DFT results

Task: estimate the the study of doping limits (r²SCAN+rVV10, against HSE06's band edges) result for Zn2VN3 [Cmc21].
Answer: CBM energy minus n-type Fermi-level pinning energy -0.41 eV, lowest Fermi level attainable by p-type doping, referenced to the VBM 1.00 eV and lower of the n-type and p-type doping limits -0.41 eV